Relaxed structures from a DFT study of a Si vacancy near the interface of Al2O3 on 4H-SiC(0001)

They can include metastable forms and reference structures, such as a clean host or a free molecule. Learned potentials proposed many of the starting structures, and made any amorphous part.

A periodic cell (Al50C75H4O81Si74, charge +1, net moment 1 μB), relaxed in r2SCAN:
284
Lattice="11.0974 0 0 -0.4268 11.0892 0 0.2194 0.2714 24.2736" pbc="T T T"
C 8.167 0.776 0.123
C 10.315 3.057 0.222
C 7.303 3.725 0.213
C 4.27 4.416 0.174
C 6.472 6.634 0.223
C 0.429 8.183 0.213
C 5.574 9.607 0.178
C 0.048 0.069 0.293
C 5.164 1.494 0.312
C 3.417 7.489 0.275
C 8.669 8.892 0.255
C 2.577 10.454 0.289
C 2.202 2.314 0.378
C 1.282 5.211 0.376
C 9.449 5.955 0.426
Si 6.475 0.243 0.802
Si 8.596 2.5 0.791
Si 5.597 3.248 0.84
Si 4.729 6.165 0.765
Si 6.882 8.378 0.785
Si 0.449 1.818 0.884
Si 7.719 5.427 0.901
Si 1.695 6.99 0.869
Si 3.914 9.183 0.899
Si 0.864 9.875 0.885
Si 8.992 10.661 0.851
Si 3.483 1.05 0.983
Si 2.629 4.032 1.003
Si 9.904 7.675 0.988
Si 10.697 4.717 1.053
C 6.466 0.275 2.722
C 8.598 2.502 2.724
C 5.598 3.247 2.748
C 4.732 6.202 2.708
C 6.903 8.416 2.708
C 3.47 1.036 2.828
C 0.49 1.782 2.778
C 7.727 5.45 2.788
C 1.748 6.944 2.777
C 9.877 7.682 2.841
C 3.888 9.18 2.775
C 0.912 9.902 2.776
C 9.022 10.646 2.75
C 2.616 4.002 2.851
C 10.717 4.719 2.883
Si 1.754 0.535 3.417
Si 9.869 1.282 3.388
Si 6.891 2.008 3.358
Si 3.912 2.766 3.436
Si 8.995 4.218 3.428
Si 6.015 4.972 3.389
Si 3.045 5.736 3.418
Si 8.156 7.183 3.405
Si 5.184 7.924 3.356
Si 2.185 8.668 3.409
Si 10.299 9.417 3.411
Si 7.316 10.139 3.367
Si 4.343 10.887 3.408
Si 0.909 3.489 3.462
Si 0.059 6.456 3.461
C 1.765 0.532 5.31
C 9.879 1.282 5.289
C 6.892 2.012 5.268
C 3.908 2.752 5.323
C 0.917 3.489 5.341
C 9.014 4.235 5.312
C 6.024 4.97 5.295
C 3.049 5.718 5.316
C 0.063 6.453 5.339
C 8.16 7.192 5.302
C 5.181 7.924 5.272
C 2.194 8.664 5.304
C 10.308 9.413 5.296
C 7.319 10.14 5.268
C 4.335 10.883 5.299
Si 6.476 0.285 5.892
Si 3.477 1.021 5.926
Si 0.488 1.762 5.94
Si 8.593 2.514 5.909
Si 5.621 3.24 5.922
Si 2.628 3.987 5.943
Si 10.726 4.725 5.947
Si 7.733 5.469 5.926
Si 4.757 6.205 5.928
Si 1.77 6.943 5.947
Si 9.871 7.691 5.927
Si 6.882 8.425 5.914
Si 3.904 9.154 5.918
Si 0.915 9.893 5.928
Si 9.027 10.64 5.9
C 6.488 0.285 7.781
C 3.485 1.013 7.816
C 0.501 1.758 7.832
C 8.6 2.527 7.788
C 5.629 3.232 7.825
C 2.635 3.977 7.835
C 10.735 4.727 7.834
C 7.743 5.479 7.815
C 4.762 6.198 7.825
C 1.773 6.933 7.837
C 9.872 7.694 7.81
C 6.877 8.432 7.812
C 3.903 9.155 7.818
C 0.92 9.881 7.817
C 9.035 10.637 7.776
Si 8.194 0.793 8.388
Si 5.213 1.48 8.412
Si 10.306 2.994 8.441
Si 7.335 3.763 8.449
Si 4.35 4.461 8.447
Si 9.451 5.977 8.449
Si 8.586 8.928 8.432
Si 5.608 9.68 8.434
Si 10.74 11.112 8.436
Si 2.217 2.247 8.456
Si 1.351 5.205 8.463
Si 6.467 6.709 8.458
Si 3.481 7.427 8.456
Si 0.481 8.158 8.456
Si 2.615 10.382 8.451
C 8.377 0.865 10.205
C 5.231 1.342 10.316
C 10.317 2.999 10.334
C 4.378 4.404 10.35
C 9.466 5.997 10.327
C 8.576 8.948 10.317
C 10.762 11.094 10.33
C 2.242 2.239 10.389
C 7.346 3.801 10.372
C 1.366 5.181 10.373
C 6.462 6.76 10.351
C 3.477 7.409 10.366
C 0.482 8.135 10.36
C 5.529 9.803 10.352
C 2.595 10.375 10.369
O 6.044 0.162 10.915
Si 0.498 1.741 10.915
Si 8.59 2.529 10.904
Si 5.694 3.16 10.918
Si 9.023 10.656 10.898
Si 3.507 0.984 10.969
Si 2.659 3.967 10.959
Si 10.719 4.734 10.951
Si 7.788 5.568 11.037
Si 4.791 6.181 10.957
Si 1.76 6.897 10.972
Si 9.846 7.72 10.976
Si 6.867 8.521 11.01
Si 3.869 9.144 10.955
Si 0.903 9.844 10.972
H 0.512 1.696 12.395
H 4.751 6.145 12.45
O 10.619 4.707 12.54
O 9.037 10.744 12.536
O 8.419 2.439 12.564
O 5.664 3.128 12.598
O 1.796 6.832 12.646
O 9.703 7.916 12.633
O 6.873 8.353 12.607
O 3.8 9.219 12.601
O 0.865 9.644 12.625
O 3.762 1.05 12.66
O 2.808 3.99 12.651
O 7.99 5.728 12.675
Al 4.08 2.979 13.592
Al 8.059 7.458 13.563
Al 3.908 10.674 13.562
Al 9.511 1.094 13.702
Al 9.4 4.201 13.685
Al 1.803 8.383 13.748
Al 10.061 9.462 13.71
Al 6.946 2.516 13.832
Al 2.522 5.418 13.948
O 10.294 2.657 14.137
O 10.401 11.145 14.418
O 7.844 1.024 14.505
O 7.787 3.848 14.625
O 8.6 8.954 14.625
O 2.575 10.066 14.624
O 5.179 2.053 14.681
O 3.946 4.45 14.747
O 2.776 7.083 14.762
O 0.333 8.73 14.821
O 1.998 1.662 14.866
Al 0.992 11.066 14.913
O 1.253 4.548 14.984
O 5.053 10.484 15.027
Al 0.681 2.804 15.062
O 9.776 5.315 15.064
O 7.579 6.845 15.24
Al 6.613 11.183 15.732
Al 7.955 5.198 15.772
Al 0.136 5.503 16.021
Al 3.787 9.602 16.098
Al 8.086 8.401 16.233
Al 4.713 1.432 16.26
Al 4.44 4.433 16.447
Al 2.796 7.174 16.525
O 10.924 2.402 16.627
O 0.529 10.695 16.64
O 0.944 6.904 16.688
Al 0.305 8.619 16.663
O 6.232 4.393 16.772
O 4.504 8.014 16.817
O 6.382 1.383 16.882
O 2.276 8.898 16.87
O 7.277 10.023 16.869
O 3.446 11.139 16.981
O 4.028 2.811 17.154
O 9.635 8.46 17.176
O 8.903 5.102 17.334
O 3.238 5.554 17.29
Al 0.196 0.985 17.61
Al 6.83 2.95 17.716
O 0.348 4.694 17.66
O 7.248 7.446 17.715
Al 10.026 3.582 17.767
Al 1.887 10.469 17.856
O 8.514 2.648 18.108
Al 5.592 7.78 18.222
O 1.838 1.123 18.366
Al 1.869 5.177 18.447
Al 8.63 6.521 18.377
O 9.607 11.213 18.538
Al 3.266 2.139 18.606
O 0.541 9.078 18.616
Al 7.078 10.322 18.674
O 5.499 9.49 18.878
Al 9.859 9.115 19.011
O 10.648 2.567 19.203
O 2.37 3.571 19.233
O 2.66 10.018 19.347
Al 9.118 1.456 19.412
O 6.135 3.464 19.365
O 9.805 7.267 19.448
O 7.339 0.821 19.543
O 4.586 1.188 19.466
O 5.326 6.464 19.523
O 8.13 9.299 19.61
O 1.671 6.451 19.696
Al 4.275 10.469 19.688
O 8.111 5.528 19.764
Al 1.749 8.431 19.839
Al 6.452 5.126 19.95
Al 0.998 2.837 20.127
Al 5.898 2.048 20.464
O 3.36 8.149 20.6
Al 9.415 6.291 20.935
O 10.169 9.724 20.913
O 1.508 1.361 21.037
Al 4.395 6.904 21.08
O 9.603 1.176 21.202
O 0.644 4.184 21.181
Al 1.488 5.812 21.441
Al 8.496 9.186 21.409
O 4.496 10.334 21.444
Al 11.139 0.262 21.492
O 1.336 9.1 21.523
O 4.407 2.549 21.601
O 3.402 5.469 21.603
O 11.009 6.841 21.748
O 8.265 7.4 21.722
O 7.191 2.337 21.791
O 6.428 5.144 21.785
O 5.713 7.884 21.855
O 9.232 4.69 22.015
O 7.258 10.367 21.968
Al 2.969 1.434 22.133
Al 3.002 9.332 22.052
Al 8.25 0.946 22.39
Al 7.642 3.955 22.522
Al 5.743 9.603 22.488
Al 3.927 4.061 22.617
Al 6.865 6.784 22.572
Al -0.009 8.504 22.554
Al 10.824 4.197 22.739
O 2.741 10.953 23.038
O 0.385 0.354 23.141
O 3.497 8.021 23.116
O 9.372 9.148 23.109
O 2.592 2.814 23.176
O 1.22 5.242 23.22
H 5.356 1.758 23.492
H 9.719 6.274 23.612

A periodic cell (Al50C75H4O81Si74, charge +2), relaxed in r2SCAN:
284
Lattice="11.0974 0 0 -0.4268 11.0892 0 0.2194 0.2714 24.2736" pbc="T T T"
C 8.177 0.78 0.117
C 10.323 3.06 0.217
C 7.312 3.727 0.206
C 4.278 4.418 0.165
C 6.481 6.636 0.218
C 0.439 8.186 0.209
C 8.68 8.895 0.249
C 5.583 9.609 0.17
C 0.057 0.073 0.288
C 5.173 1.497 0.303
C 3.425 7.49 0.264
C 2.585 10.456 0.282
C 2.21 2.317 0.371
C 1.289 5.213 0.368
C 9.46 5.959 0.421
Si 6.484 0.246 0.79
Si 8.606 2.503 0.781
Si 5.606 3.251 0.827
Si 4.738 6.168 0.752
Si 6.891 8.38 0.773
Si 9.001 10.665 0.843
Si 0.458 1.822 0.877
Si 7.73 5.43 0.889
Si 1.704 6.992 0.86
Si 3.922 9.185 0.886
Si 0.873 9.878 0.879
Si 3.491 1.054 0.971
Si 2.637 4.035 0.993
Si 10.705 4.719 1.046
Si 9.914 7.678 0.981
C 6.476 0.279 2.712
C 8.61 2.505 2.717
C 5.609 3.251 2.739
C 4.741 6.206 2.697
C 6.915 8.419 2.699
C 9.034 10.65 2.745
C 3.479 1.041 2.817
C 0.501 1.786 2.775
C 2.626 4.006 2.843
C 7.74 5.452 2.78
C 1.758 6.946 2.771
C 9.891 7.686 2.837
C 3.896 9.181 2.764
C 0.922 9.906 2.772
C 10.727 4.722 2.879
Si 6.902 2.013 3.341
Si 5.195 7.927 3.339
Si 1.765 0.54 3.407
Si 9.88 1.286 3.379
Si 3.922 2.771 3.421
Si 9.006 4.218 3.418
Si 6.027 4.978 3.371
Si 3.056 5.74 3.406
Si 8.17 7.184 3.39
Si 2.195 8.67 3.398
Si 10.31 9.421 3.404
Si 7.328 10.142 3.35
Si 4.35 10.89 3.388
Si 0.92 3.492 3.453
Si 0.071 6.458 3.453
C 1.778 0.537 5.306
C 9.892 1.285 5.288
C 6.904 2.018 5.255
C 3.921 2.758 5.311
C 0.931 3.491 5.336
C 9.027 4.233 5.311
C 6.039 4.98 5.28
C 3.062 5.723 5.308
C 0.077 6.453 5.336
C 8.179 7.193 5.287
C 5.195 7.929 5.258
C 2.204 8.668 5.3
C 10.319 9.419 5.297
C 7.333 10.143 5.255
C 4.342 10.886 5.28
Si 6.481 0.289 5.85
Si 3.491 1.028 5.907
Si 0.503 1.766 5.932
Si 8.605 2.512 5.899
Si 5.635 3.254 5.896
Si 2.642 3.992 5.93
Si 10.74 4.724 5.94
Si 7.749 5.472 5.908
Si 4.77 6.211 5.91
Si 1.785 6.946 5.939
Si 9.887 7.692 5.915
Si 6.901 8.423 5.885
Si 3.916 9.158 5.896
Si 0.928 9.899 5.922
Si 9.036 10.646 5.891
C 6.481 0.287 7.737
C 3.504 1.024 7.809
C 0.518 1.761 7.833
C 8.607 2.515 7.799
C 5.648 3.253 7.799
C 2.651 3.982 7.827
C 10.748 4.72 7.836
C 7.765 5.482 7.801
C 4.779 6.208 7.813
C 1.792 6.937 7.836
C 9.893 7.696 7.801
C 6.903 8.427 7.782
C 3.919 9.162 7.806
C 0.935 9.891 7.82
C 9.038 10.647 7.787
Si 8.164 0.782 8.35
Si 5.232 1.512 8.36
Si 2.238 2.255 8.448
Si 10.317 2.984 8.436
Si 7.349 3.774 8.432
Si 4.363 4.476 8.428
Si 9.471 5.978 8.439
Si 6.487 6.707 8.434
Si 3.502 7.436 8.446
Si 0.501 8.162 8.449
Si 8.607 8.921 8.415
Si 5.637 9.671 8.37
Si 2.636 10.393 8.439
Si -0.349 11.119 8.432
Si 1.367 5.206 8.456
C 8.023 0.759 10.248
C 5.349 1.431 10.271
C 10.289 2.939 10.338
C 4.387 4.434 10.338
C 9.492 5.997 10.319
C 6.49 6.745 10.33
C 8.605 8.927 10.303
C 5.661 9.774 10.283
C 10.717 11.104 10.332
C 2.296 2.234 10.386
C 7.366 3.82 10.361
C 1.379 5.18 10.371
C 3.523 7.452 10.364
C 0.507 8.144 10.354
C 2.623 10.396 10.362
O 6.493 0.324 10.692
Si 0.523 1.729 10.924
Si 8.533 2.497 10.908
Si 5.716 3.24 10.922
Si 10.72 4.718 10.945
Si 8.966 10.633 10.903
Si 3.59 0.98 10.968
Si 2.678 3.976 10.959
Si 7.823 5.57 11.03
Si 4.815 6.205 10.953
Si 1.786 6.915 10.972
Si 9.882 7.716 10.978
Si 6.925 8.47 10.993
Si 3.933 9.208 10.951
Si 0.907 9.852 10.976
H 0.556 1.69 12.4
H 4.787 6.162 12.444
O 10.63 4.705 12.532
O 8.984 10.751 12.531
O 3.84 1.05 12.643
O 8.368 2.378 12.551
O 5.675 3.175 12.596
O 2.827 4.008 12.65
O 1.807 6.85 12.643
O 9.716 7.923 12.632
O 6.897 8.329 12.585
O 3.956 9.296 12.577
O 0.886 9.643 12.622
O 8.02 5.72 12.668
Al 4.107 3.035 13.602
Al 8.064 7.446 13.574
Al 3.91 10.689 13.601
Al 9.49 1.102 13.709
Al 9.41 4.248 13.699
Al 10.037 9.46 13.727
Al 1.752 8.369 13.784
Al 6.944 2.525 13.853
Al 2.516 5.427 13.963
O 10.279 2.671 14.108
O 10.389 11.147 14.391
O 7.84 1.033 14.53
O 7.799 3.863 14.614
O 8.58 8.949 14.625
O 2.565 10.048 14.608
O 5.19 2.084 14.681
O 1.983 1.662 14.835
O 3.952 4.481 14.754
O 2.752 7.09 14.771
O 0.301 8.736 14.831
Al 0.978 11.071 14.915
Al 0.667 2.807 15.047
O 1.245 4.552 14.979
O 9.78 5.351 15.063
O 5.044 10.514 15.057
O 7.561 6.84 15.236
Al 7.932 5.199 15.789
Al 6.614 11.195 15.76
Al 0.134 5.509 16.034
Al 3.782 9.61 16.119
Al 8.07 8.398 16.242
Al 4.716 1.443 16.261
Al 4.444 4.449 16.46
Al 2.788 7.184 16.538
O 10.908 2.409 16.607
O 0.513 10.713 16.637
O 0.938 6.912 16.694
Al 0.291 8.623 16.683
O 6.244 4.4 16.765
O 4.494 8.021 16.822
O 6.38 1.397 16.891
O 2.264 8.911 16.866
O 7.275 10.023 16.877
O 3.426 11.158 16.97
O 4.029 2.824 17.148
O 9.622 8.455 17.177
O 8.91 5.109 17.33
O 3.237 5.564 17.292
Al 0.183 1.01 17.624
Al 6.832 2.958 17.73
O 0.354 4.693 17.663
O 7.239 7.442 17.71
Al 10.026 3.588 17.766
Al 1.871 10.486 17.856
O 8.516 2.66 18.118
Al 5.586 7.785 18.23
O 1.834 1.137 18.361
Al 8.634 6.532 18.377
Al 1.873 5.179 18.455
O 9.594 11.211 18.532
Al 3.27 2.145 18.603
O 0.533 9.088 18.61
Al 7.076 10.324 18.684
O 5.493 9.498 18.873
Al 9.852 9.126 19.018
O 10.667 2.546 19.177
O 2.378 3.576 19.234
O 2.653 10.028 19.339
Al 9.116 1.456 19.413
O 6.13 3.474 19.365
O 9.81 7.273 19.448
O 7.338 0.827 19.542
O 4.587 1.193 19.458
O 5.322 6.47 19.525
O 8.122 9.292 19.612
O 1.673 6.46 19.693
Al 4.269 10.474 19.687
O 8.111 5.535 19.759
Al 1.746 8.44 19.835
Al 6.452 5.135 19.953
Al 1.005 2.835 20.121
Al 5.896 2.053 20.465
O 3.363 8.162 20.59
Al 9.419 6.295 20.934
O 10.167 9.735 20.902
O 1.513 1.362 21.032
Al 4.391 6.915 21.084
O 9.61 1.189 21.198
O 0.642 4.186 21.169
Al 1.49 5.814 21.437
Al 8.5 9.188 21.411
O 4.497 10.342 21.441
Al 11.143 0.267 21.489
O 1.335 9.108 21.519
O 4.409 2.552 21.596
O 3.402 5.475 21.599
O 11.014 6.844 21.746
O 8.271 7.403 21.724
O 7.193 2.342 21.787
O 6.43 5.149 21.785
O 5.717 7.891 21.852
O 9.236 4.693 22.009
Al 3.002 9.338 22.047
O 7.265 10.374 21.965
Al 2.971 1.437 22.129
Al 8.255 0.954 22.384
Al 7.646 3.959 22.515
Al 5.749 9.611 22.479
Al 3.93 4.066 22.608
Al 6.869 6.789 22.566
Al -0.001 8.503 22.553
Al 10.828 4.196 22.731
O 2.742 10.956 23.034
O 0.393 0.362 23.137
O 3.498 8.019 23.104
O 9.383 9.154 23.104
O 2.595 2.819 23.169
O 1.222 5.242 23.214
H 5.364 1.761 23.483
H 9.733 6.278 23.607

A periodic cell (Al50C75H4O81Si74, charge +1, net moment 1 μB), relaxed in r2SCAN:
284
Lattice="11.0974 0 0 -0.4268 11.0892 0 0.2194 0.2714 24.2736" pbc="T T T"
C 8.18 0.781 0.118
C 10.327 3.062 0.217
C 7.315 3.729 0.209
C 4.283 4.419 0.171
C 6.486 6.637 0.219
C 0.443 8.188 0.207
C 8.685 8.898 0.244
C 5.588 9.612 0.169
C 0.062 0.075 0.283
C 5.178 1.498 0.311
C 3.428 7.495 0.266
C 2.591 10.46 0.281
C 2.216 2.318 0.374
C 1.293 5.217 0.375
C 9.461 5.957 0.423
Si 6.489 0.247 0.799
Si 8.608 2.504 0.786
Si 5.611 3.25 0.838
Si 4.742 6.169 0.758
Si 6.896 8.382 0.776
Si 9.005 10.665 0.843
Si 0.462 1.823 0.877
Si 7.731 5.429 0.899
Si 1.708 6.994 0.865
Si 3.929 9.188 0.892
Si 0.879 9.88 0.877
Si 3.497 1.054 0.979
Si 2.642 4.035 1
Si 9.916 7.677 0.978
Si 10.707 4.719 1.052
C 6.481 0.273 2.722
C 8.609 2.498 2.723
C 4.745 6.2 2.704
C 6.917 8.413 2.704
C 9.036 10.643 2.745
C 3.487 1.033 2.827
C 0.504 1.781 2.774
C 5.613 3.242 2.751
C 2.629 4 2.848
C 7.74 5.445 2.79
C 1.76 6.942 2.773
C 9.888 7.677 2.833
C 3.904 9.18 2.771
C 0.929 9.902 2.767
C 10.726 4.715 2.883
Si 1.77 0.535 3.413
Si 9.883 1.28 3.381
Si 6.905 2.001 3.365
Si 3.926 2.763 3.435
Si 9.005 4.208 3.433
Si 6.027 4.967 3.389
Si 3.058 5.734 3.412
Si 8.168 7.177 3.403
Si 5.198 7.921 3.352
Si 2.202 8.666 3.402
Si 10.316 9.41 3.397
Si 7.328 10.135 3.366
Si 4.362 10.885 3.413
Si 0.922 3.488 3.457
Si 0.069 6.452 3.455
C 1.783 0.528 5.308
C 9.895 1.271 5.283
C 6.907 1.997 5.284
C 3.921 2.746 5.323
C 0.93 3.485 5.335
C 9.022 4.212 5.327
C 6.034 4.957 5.298
C 3.061 5.714 5.309
C 0.072 6.442 5.336
C 8.169 7.177 5.306
C 5.194 7.916 5.27
C 2.213 8.657 5.297
C 10.33 9.397 5.278
C 7.334 10.127 5.271
C 4.359 10.877 5.312
Si 6.501 0.273 5.926
Si 3.498 1.016 5.931
Si 0.502 1.76 5.93
Si 8.607 2.482 5.93
Si 5.632 3.227 5.933
Si 2.641 3.984 5.936
Si 10.735 4.713 5.947
Si 7.741 5.45 5.933
Si 4.769 6.196 5.925
Si 1.781 6.937 5.937
Si 9.881 7.68 5.919
Si 6.89 8.412 5.918
Si 3.921 9.148 5.922
Si 0.934 9.885 5.911
Si 9.05 10.622 5.87
C 9.085 10.598 7.728
C 6.523 0.263 7.837
C 3.507 1.009 7.822
C 0.512 1.761 7.822
C 8.62 2.476 7.833
C 5.639 3.211 7.837
C 2.644 3.978 7.825
C 10.738 4.713 7.838
C 7.748 5.444 7.827
C 4.771 6.188 7.822
C 1.778 6.926 7.824
C 9.877 7.677 7.808
C 6.879 8.413 7.822
C 3.915 9.147 7.824
C 0.946 9.869 7.798
Si 8.266 0.716 8.448
Si 2.231 2.25 8.442
Si 4.359 4.453 8.446
Si 9.45 5.96 8.448
Si 3.485 7.416 8.448
Si 0.491 8.152 8.438
Si 8.591 8.911 8.407
Si -0.314 11.106 8.39
Si 5.231 1.466 8.466
Si 10.31 2.986 8.458
Si 7.345 3.714 8.467
Si 1.353 5.2 8.455
Si 6.475 6.683 8.465
Si 5.609 9.66 8.48
Si 2.631 10.381 8.451
C 2.231 2.265 10.35
C 4.372 4.415 10.344
C 9.447 6.021 10.327
C 3.461 7.396 10.346
C 0.472 8.15 10.336
C 8.535 9.047 10.32
C 10.73 11.129 10.291
C 5.243 1.357 10.37
C 10.301 2.992 10.361
C 7.355 3.688 10.377
C 1.346 5.188 10.363
C 6.47 6.723 10.364
C 5.521 9.774 10.403
C 2.578 10.393 10.365
Si 8.879 10.903 10.486
Si 0.52 1.759 10.906
Si 5.658 3.152 10.943
Si 2.647 3.983 10.947
Si 9.834 7.772 10.934
Si 3.835 9.122 10.949
Si 0.877 9.862 10.947
C 5.981 0.125 11.02
Si 3.481 1.026 10.974
Si 10.712 4.763 10.973
Si 4.776 6.176 10.955
Si 1.75 6.899 10.964
Si 6.838 8.51 11.017
Si 8.67 2.568 11.127
Si 7.791 5.54 11.056
O 8.942 0.871 11.784
H 0.563 1.7 12.377
H 4.733 6.155 12.447
O 5.576 11.217 12.384
O 5.6 3.197 12.615
O 2.764 4.011 12.631
O 10.593 4.748 12.556
O 1.825 6.851 12.63
O 9.712 7.917 12.594
O 6.893 8.341 12.612
O 3.675 9.155 12.609
O 0.887 9.632 12.595
O 3.605 1.148 12.655
O 8.333 2.933 12.69
O 7.994 5.725 12.7
Al 4.167 10.759 13.435
Al 9.464 1.207 13.625
Al 3.993 2.923 13.557
Al 8.044 7.438 13.574
Al 2.087 8.479 13.638
Al 9.301 4.263 13.682
Al 10.224 9.239 13.743
Al 6.859 2.606 13.881
Al 2.523 5.436 13.931
O 10.283 11.043 13.986
O 10.273 2.691 14.117
O 7.862 1.09 14.456
O 8.694 8.906 14.599
O 2.688 10.148 14.56
O 5.14 2.047 14.662
O 3.903 4.42 14.736
O 2.86 7.103 14.728
Al 0.964 11.001 14.737
O 1.867 1.629 14.784
O 7.71 3.879 14.782
O 0.491 8.822 14.808
Al 0.652 2.843 15.038
O 1.229 4.58 14.963
O 9.735 5.381 15.056
O 5.127 10.5 15.069
O 7.526 6.893 15.251
Al 6.651 11.242 15.71
Al 7.905 5.26 15.831
Al 0.117 5.541 15.994
Al 3.803 9.661 16.042
Al 8.1 8.435 16.228
Al 4.731 1.442 16.254
Al 4.41 4.452 16.434
Al 2.816 7.213 16.487
O 0.483 10.735 16.526
O 10.899 2.445 16.61
O 0.955 6.94 16.631
Al 0.344 8.654 16.652
O 6.183 4.474 16.832
O 4.501 8.051 16.812
O 2.281 8.945 16.822
O 7.34 10.079 16.842
O 6.408 1.442 16.856
O 3.453 11.172 16.975
O 4.021 2.822 17.134
O 9.66 8.481 17.151
O 3.223 5.586 17.269
O 8.898 5.156 17.35
Al 0.192 1.002 17.541
O 0.338 4.742 17.64
Al 6.828 3.007 17.706
O 7.262 7.498 17.716
Al 10.019 3.626 17.766
Al 1.889 10.505 17.794
O 8.509 2.696 18.105
Al 5.593 7.814 18.206
O 1.821 1.135 18.315
Al 1.865 5.206 18.427
Al 8.64 6.575 18.387
O 9.616 11.258 18.513
Al 3.255 2.148 18.579
O 0.552 9.124 18.576
Al 7.097 10.358 18.653
O 5.518 9.529 18.854
Al 9.874 9.157 18.995
O 10.634 2.629 19.21
O 2.361 3.587 19.204
O 2.664 10.041 19.299
Al 9.127 1.5 19.399
O 6.145 3.491 19.37
O 7.35 0.852 19.531
O 4.582 1.213 19.454
O 5.335 6.496 19.514
O 9.823 7.312 19.451
O 8.146 9.336 19.593
O 1.676 6.48 19.682
Al 4.276 10.491 19.661
O 8.117 5.576 19.769
Al 1.763 8.47 19.812
Al 6.459 5.155 19.94
Al 0.997 2.867 20.117
Al 5.905 2.068 20.452
O 3.371 8.179 20.583
Al 9.426 6.321 20.935
O 10.183 9.758 20.893
O 1.518 1.386 21.017
Al 4.402 6.929 21.066
O 9.614 1.202 21.195
O 0.659 4.21 21.179
Al 1.499 5.836 21.433
Al 8.512 9.213 21.393
O 4.504 10.353 21.424
Al 11.15 0.291 21.48
O 1.347 9.123 21.506
O 4.416 2.566 21.596
O 3.411 5.492 21.596
O 11.021 6.861 21.747
O 8.273 7.43 21.721
O 7.197 2.354 21.788
O 6.437 5.166 21.78
O 5.718 7.904 21.853
O 9.241 4.711 22.011
Al 3.013 9.349 22.041
O 7.27 10.387 21.958
Al 2.979 1.45 22.121
Al 8.26 0.967 22.38
Al 7.649 3.973 22.514
Al 0.01 8.522 22.548
Al 5.754 9.625 22.472
Al 3.936 4.077 22.609
Al 6.874 6.804 22.564
Al 10.835 4.215 22.735
O 2.757 10.967 23.03
O 0.408 0.368 23.13
O 3.498 8.033 23.108
O 9.393 9.171 23.097
O 2.602 2.824 23.173
O 1.229 5.257 23.219
H 5.37 1.762 23.49
H 9.727 6.274 23.609
